At the PBEsol level, a neutral Ga vacancy defect (13-fold site) in BaIr2PdGa4 (R-3m) (32-atom cell, from the pure elements) shows a defect formation energy of 2.1 eV.
According to r²SCAN, a neutral Sc vacancy (site 3 of 3) in Sc5SiS5 (C2/m) (44-atom cell, from the pure elements) has a defect formation energy of 4.4 eV.
According to SevenNet-0 (machine-learned potential), a neutral Te vacancy defect (site 2 of 3) in HfZr2Se3Te3 (P3m1) (36-atom cell, from the pure elements) (remark: doubtful: it includes the strain energy of another functional's geometry) has a defect formation energy of 2.0 eV.
According to HSE06, a neutral interstitial B atom in Ba2TiMoO6 (I4/mmm) (30-atom cell, from the pure elements) (remark: doubtful: it includes the strain energy of another functional's geometry) has a defect formation energy of 6.1 eV.
At the PBEsol level, a neutral Co vacancy in Ac2CoCuO6 (C2/m) (40-atom cell, from the pure elements) shows a defect formation energy of 3.8 eV.
At the r²SCAN-L level, a neutral Al vacancy defect in HfTaAl4 (F-43m) (24-atom cell, from the pure elements) shows a defect formation energy of 0.5 eV.
At the TM level, a neutral Ge vacancy defect in BaZn2GeSi (I4mm) (25-atom cell, from the pure elements) (remark: doubtful: it includes the strain energy of another functional's geometry) shows a defect formation energy of 2.0 eV.
At the HSE06 level, a neutral O interstitial in Cu3ZnTe4 (P-43m) (32-atom cell, from the pure elements) (remark: doubtful: it includes the strain energy of another functional's geometry) shows a defect formation energy of -0.4 eV.
At the PBEsol level, a neutral Zn-on-Mg antisite (next to 2 Ba, 9 Mg and 1 Zn) in BaMg11Zn (P-1) (26-atom cell, from the pure elements) shows a defect formation energy of 0.0 eV.
At the HSE06 level, a neutral Zn vacancy defect (4-fold site) in ZnV2O4 (R3m) (28-atom cell, from the pure elements) (remark: doubtful: it includes the strain energy of another functional's geometry) shows a defect formation energy of 2.5 eV.
According to r²SCAN, a neutral Fe vacancy (10-fold site) in YTi2Fe9 (R-3m) (36-atom cell, from the pure elements) (remark: doubtful: a label or description may not fit the structure that was computed) has a defect formation energy of 2.5 eV.
At the r²SCAN+SOC level, a neutral Pt vacancy defect in TiPtPd (Pnma) (24-atom cell, from the pure elements) (remark: doubtful: it includes the strain energy of another functional's geometry) shows a defect formation energy of 2.7 eV.
According to r²SCAN, a neutral vanadium vacancy defect (site 3 of 5) in V12AuGa3 (Pmmm) (32-atom cell, from the pure elements) has a defect formation energy of 2.0 eV.
According to MACE-MPA-0 (machine-learned potential), a neutral C vacancy defect (next to 3 Ta and 3 Y) in Y2Ta2C3 (P-1) (35-atom cell, from the pure elements) has a defect formation energy of 2.1 eV.
At the MACE-MPA-0 (machine-learned potential) level, a neutral Pd vacancy defect in Mg6IrPd2 (P-3m1) (36-atom cell, from the pure elements) shows a defect formation energy of 1.9 eV.
According to LAK, a neutral Sb vacancy defect (next to 2 Al and 2 Ga) in ordered Ga0.25Al0.75Sb (Amm2) (32-atom cell, from the pure elements) (remark: doubtful: it includes the strain energy of another functional's geometry) has a defect formation energy of 3.4 eV.
According to r²SCAN, a neutral interstitial He atom in α-UO3 (P-3m1) (36-atom cell, O-rich) (remark: doubtful: it includes the strain energy of another functional's geometry) has a defect formation energy of 0.8 eV.
At the BLYP level, a neutral Cu vacancy defect (site 2 of 2) in Ba2Cu3O5 (Cmmm) (50-atom cell, from the pure elements) (remark: doubtful: it includes the strain energy of another functional's geometry) shows a defect formation energy of 1.1 eV.
According to PET-OMat-S (machine-learned potential), a neutral Fe vacancy defect (site 2 of 3) in HfTaFe4 (P-3m1) (36-atom cell, from the pure elements) has a defect formation energy of 1.9 eV.
According to TM, a neutral Cs vacancy defect in CsKCd2P2 (P-3m1) (24-atom cell, from the pure elements) (remark: doubtful: it includes the strain energy of another functional's geometry) has a defect formation energy of 2.1 eV.
At the mBEEF level, a neutral Ti vacancy defect in TiAl2 (I4/mmm) (27-atom cell, Ti-rich) (remark: doubtful: it includes the strain energy of another functional's geometry) shows a defect formation energy of 2.1 eV.
According to SevenNet-0+D3(BJ) (machine-learned potential), a neutral O vacancy defect (site 3 of 4) in Lu2Si2O7 (P21/c) (44-atom cell, from the pure elements) has a defect formation energy of 6.8 eV.
According to LDA, a neutral Cl vacancy defect in Cs2PbCl2At2 (I4/mmm) (35-atom cell, from the pure elements) (remark: doubtful: it includes the strain energy of another functional's geometry) has a defect formation energy of 3.7 eV.
At the vdW-DF level, a neutral Cs vacancy defect in CsAgAu2Se2 (C2/m) (36-atom cell, from the pure elements) (remark: doubtful: it includes the strain energy of another functional's geometry) shows a defect formation energy of 4.0 eV.